{"formula": "bilayer of α-In2Se3-type Al2Te3 (fourfold side up) on α-In2Se3-type Al2Te3 (fourfold side down) in AbBcA BcAaB stacking", "case": "sites lettered from the bottom, anions in capitals", "xc": "optB86b-vdW", "remark": "not checked against measurements", "interlayer shear mode of rigid layers [cm^-1]": 13.6, "rigid-layer LBM frequency [cm^-1]": 21.1}
{"formula": "an antiparallel bilayer of GaSe-type AlSe in AbbA BaaB stacking", "case": "sites lettered from the bottom, anions in capitals", "xc": "optB86b-vdW", "remark": "not checked against measurements", "interlayer shear mode of rigid layers [cm^-1]": 14.3, "rigid-layer LBM frequency [cm^-1]": 30.4}
{"formula": "bilayer of H-WSeTe (Se-W-Te from the bottom) on H-WSeTe (Te-W-Se from the bottom) in AbA BaB stacking", "case": "sites lettered from the bottom, anions in capitals", "xc": "rev-vdW-DF2", "remark": "not checked against measurements", "interlayer shear mode of rigid layers [cm^-1]": 14.0, "rigid-layer LBM frequency [cm^-1]": 25.8}